Simulation summary

1. BaSrLaBiO₆ [P-1]: HSE06 theoretical band gap 3.7 eV
2. BeCN₂ [I-4m2]: r2SCAN magnetic moment 0.0 μB per atom
3. MgHf₂Ni₉ [R-3m], (02-21) surface: r2SCAN surface energy σ 2.2 J m⁻²
4. BaSr4O5 [C2/m]: r2SCAN crystal elongation from the Wulff construction 1.01, flatness of the crystal's equilibrium form 1.003, area fraction of the dominant facet family in the Wulff shape 67 %, surface energy weighted by Wulff facet area fractions 0.55 J m⁻², formation energy of a 5 nm nanoparticle -2.823 eV per atom, Wulff shape sphericity Ψ 0.81
5. PbTb5Te4 [I4/m]: r2SCAN+rVV10 density ρ 8.56 g/cc, DOS(EF) 0.41 per eV per atom
6. Nb₂B₃ [Cmcm]: r2SCAN shear modulus μ 221 GPa, Young's modulus of elasticity 528 GPa
7. RbLaSe₂ [R-3m]: HSE06 theoretical band gap 3.0 eV
8. Y₂Ni₁₂P₇ [P-6]: r2SCAN shear modulus μ 79 GPa, Young's modulus of elasticity 207 GPa
9. CaRh3Si2 [Imma]: r2SCAN shear modulus μ 89 GPa, Young's modulus of elasticity 226 GPa
10. Ti2TcRh [Fm-3m], (110) surface: the study of adsorption in HSE06 (starting from r2SCAN's structures) CO adsorption energy (HSE06) -2.346 eV
11. Ni2ZrAl [Fm-3m], (110) surface, no spin: r2SCAN surface energy σ 1.8 J m⁻²
12. Mg₂ZnS₃ [Cc], (010) surface, atoms: as cut: HSE06, as a correction to r2SCAN+rVV10 HSE06-calculated ionization energy (IE) 6.18 eV, EA (HSE06) 2.02 eV
13. LaGaSn [Cmcm], no spin: r2SCAN+rVV10 average volume per atom 26 A^3/atom
14. NiFeGaO₄ [Imma]: r2SCAN shear modulus μ 79 GPa, Young's modulus of elasticity 211 GPa
15. iridium pernitride (IrN₂) [P2₁/c], Cl in an interstitial position (Clᵢ): the study of a defect (r2SCAN, against HSE06's band edges) mid-gap defect formation energy in the most favourable chemical-potential limit 12.87 eV, midgap interstitial formation energy E_form relative to the elemental phase 11.67 eV
16. chalcopyrite lithium gallium telluride, face: (2 1 1): r2SCAN surface energy weighted by Wulff facet area fractions 0.35 J m⁻², area fraction of the dominant facet family in the Wulff shape 47 %, flatness of the crystal's equilibrium form 1, crystal elongation from the Wulff construction 1.09, Wulff shape sphericity Ψ 0.93, formation energy of a 5 nm nanoparticle -0.660 eV per atom
17. Ca3Al8IrO16 [Cm]: HSE06 theoretical band gap 3.2 eV
18. Cs2MgCl4 [I4/mmm]: r2SCAN shear modulus μ 9 GPa, Young's modulus of elasticity 23 GPa
19. Pd₂TlTe [P-6m2]: r2SCAN+rVV10 average volume per atom 21 A^3/atom
20. ScNiP [Pnma]: r2SCAN bulk modulus B0 158 GPa
21. vanadium (V) [Pm-3n], no spin: r2SCAN density ρ 6.26 g/cc, energy of cohesion 4.63 eV per atom, DOS(EF) 0.853 per eV per atom [experimental value: V (bcc, Im-3m): density 6.1 g/cm³, cohesive energy 123 kcal/mol, or 5.33 eV per atom (heat of sublimation)]
22. fluoroperovskite cesium calcium fluoride: HSE06 theoretical band gap 9.3 eV
23. Cr₂Rh₃ [I4/mmm]: r2SCAN+rVV10 largest atom-resolved magnetic moment 2.68 μ_B, saturation magnetic polarisation Js 0.00 T, abs(P(EF)) 0.00 %, energy gain of the FM state over the most stable alternative spin configuration -240 meV per magnetic atom
24. Be5Te3Se2 [I-4m2]: HSE06 theoretical minimum direct energy gap 2.71 eV, theoretical electronic band gap Eg with SOC included 2.36 eV
25. Ga₂TeS₂ [I4₁md]: r2SCAN+rVV10 E_f -0.7 eV per atom
26. BaYCuTe₃ [Cmcm]: r2SCAN+rVV10 shear modulus μ 21 GPa, Young's modulus of elasticity 55 GPa
27. Al₃₅SiAs₁₈P₁₈ [Pm]: r2SCANh magnetic moment 0.0 μB per atom
28. HfMnCo₄ [F-43m]: r2SCAN magnetic moment 1.6 μB per atom
29. Sc5Pd2Ga5 [Immm], (013) surface: PBEsol surface energy σ 1.5 J m⁻²
30. sodalite-type Sr₄Al₆WO₁₆ [I-43m], neutral O vacancy (V_{O}): r2SCAN change in total cell magnetization due to one vacancy 0.00 μ_B
31. cubic perovskite barium zirconate, (100) surface: HSE06, as a correction to r2SCAN+rVV10 HSE06-calculated ionization energy (IE) 5.44 eV, depth of the HSE06 conduction band edge below the vacuum level at the most stable surface 0.72 eV
32. phenacite-type germanium nitride: r2SCANh magnetic moment 0.0 μB per atom